BeSiAs₂ in #33 was studied in GLLB-SC, where its hole mass (harmonic mean over directions) equals 0.305 m_e.
Cs2CoRhS4 in Imm2 was studied in PET-OMat-S (machine-learned potential) (remark: doubtful: it relaxed to a cell whose proportions differ from the given one's by over 8%), where its bulk modulus equals 21 GPa.